According to r2SCAN, Sn2In7 (space group P-31m, trigonal) has an energy of the lowest plasmon mode of 11.47 eV and a bandwidth of hyperbolic dispersion of 0.00 eV. At the r2SCAN level, AlNi4Mg3Y16 (space group R3m, rhombohedral) shows a number of electrons per f.u. not assigned to any atom of 0.83. According to r2SCAN, IrMgF6 (space group R-3, rhombohedral) has a calculated band gap with SOC of 0.72 eV. According to r2SCAN, a neutral Ti vacancy in B11 TiAg (space group P4/nmm) (Ti-rich) (remark: ends as Ag on Ti's site beside a vacancy of Ag) has a change in total magnetic moment of 0.0 μB.